First-principles data

With GGA-PBEsol, we obtain for InGaZnO4 [R3m] (+2% uniaxial strain along [11-20]) an average transverse strain of -0.707 %.
Calculations on IrCuAl2 [P63mc] (+1.2% uniaxial strain along [1-100]) with GGA-PBEsol yield an average transverse strain of -0.338 %.
Calculations on BaFe2PAs [I4mm, #107] (+3.6% uniaxial strain along [110]) with r²SCAN yield an average transverse strain of -0.987 %.
Calculations on wurtzite SiGe [P63mc, #186] (-1.5% uniaxial strain along [11-20]) with GGA-PBE yield an average transverse strain of 0.253 %.
Calculations on Al3P2As [P3m1] (+1% uniaxial strain along [0001]) with GGA-PBEsol yield an average transverse strain of -0.212 %.
With GGA-PBE, we obtain for Ba2MnNiO6 [P4/mmm, #123] (+0.5% uniaxial strain along [110]) an average transverse strain of -0.177 %.
Calculations on InGa5Sc2N8 [P-42m, #111] (-2% uniaxial strain along [001]) with GGA-PBEsol yield an average transverse strain of 0.804 %.
Calculations on hcp zinc (+1% uniaxial strain along [0001]) with GGA-PBE yield an average transverse strain of -0.052 %.
Calculations on TiCoSi [P-62m, #189] (+2% uniaxial strain along [1-100]) with GGA-PBEsol yield an average transverse strain of -0.564 %.
Calculations on PbSnI6 [R3, #146] (-0.8% uniaxial strain along [11-20]) with r2SCAN+D3(BJ) yield an average transverse strain of 0.246 %.
Calculations on HfNb2N3 [I4/mmm] (+2% uniaxial strain along [001]) with GGA-PBEsol yield an average transverse strain of -0.265 %.
With GGA-PBE, we obtain for W6ZnSiSe6 [P-6, #174] (+2.25% uniaxial strain along [0001]) an average transverse strain of -0.654 %.
With GGA-PBEsol, we obtain for NbWIr6 [P-6m2, #187] (-1% uniaxial strain along [0001]) an average transverse strain of 0.251 %.
Calculations on chalcopyrite BeGeP2 (-1.5% uniaxial strain along [001]) with GGA-PBEsol yield an average transverse strain of 0.421 %.
Calculations on lithium zirconium nitride [P-3m1, #164] (-1.5% uniaxial strain along [11-20]) with GGA-PBEsol yield an average transverse strain of 0.307 %.
With GGA-PBEsol, we obtain for InAlN2 [P3m1, #156] (+3% uniaxial strain along [0001]) an average transverse strain of -0.740 %.
With GGA-PBEsol, we obtain for In2AlGaN4 [P3m1] (-0.8% uniaxial strain along [11-20]) an average transverse strain of 0.216 %.
With GGA-PBEsol, we obtain for GeScSbSe4 [I-4m2] (+1.2% uniaxial strain along [001]) an average transverse strain of -0.074 %.
With GGA-PBE, we obtain for HgZnS2 [P3m1, #156] (-0.8% uniaxial strain along [0001]) an average transverse strain of 0.248 %.
Calculations on PrBiTe2Cl2 [P4mm] (+1% uniaxial strain along [110]) with PBE+D3(BJ) (remark: doubtful: the cells may be in different spin or electronic states, so their differences needn't come from the stated change) yield an average transverse strain of -0.112 %.
Calculations on Mg2AsCl [R3m, #160] (+2.25% uniaxial strain along [0001]) with GGA-PBE yield an average transverse strain of -0.288 %.
With GGA-PBEsol, we obtain for MgCdTe2 [I-42d, #122] (+2% uniaxial strain along [001]) an average transverse strain of -0.808 %.
Calculations on silver antimony selenide [P4/mmm, #123] (+1.5% uniaxial strain along [110]) with r²SCAN yield an average transverse strain of -0.322 %.
Calculations on La2Zn17 [R-3m, #166] (+1.5% uniaxial strain along [1-100]) with GGA-PBE yield an average transverse strain of -0.322 %.
Calculations on HgZnSeTe [R3m, #160] (+2% uniaxial strain along [11-20]) with GGA-PBE yield an average transverse strain of -0.617 %.
With GGA-PBEsol, we obtain for Zn5S2Te3 [R3m, #160] (-1.5% uniaxial strain along [1-100]) an average transverse strain of 0.433 %.
Calculations on W6AlSiC4 [P-6m2] (+1% uniaxial strain along [1-100]) with GGA-PBEsol yield an average transverse strain of -0.310 %.
With GGA-PBEsol, we obtain for Mn4Te3Se [R-3m, #166] (+0.75% uniaxial strain along [0001]) an average transverse strain of -0.242 %.
With GGA-PBEsol, we obtain for Ba2ZrTiO6 [P4/mmm, #123] (-3% uniaxial strain along [110]) an average transverse strain of 0.743 %.
With GGA-PBE, we obtain for CdZn2S3 [P3m1, #156] (+1.5% uniaxial strain along [11-20]) an average transverse strain of -0.456 %.
Calculations on MgCdSSe [P3m1, #156] (+3.6% uniaxial strain along [11-20]) with GGA-PBEsol yield an average transverse strain of -1.375 %.
Calculations on C40 niobium disilicide [P6422, #181] (-1.5% uniaxial strain along [1-100]) with GGA-PBEsol yield an average transverse strain of 0.232 %.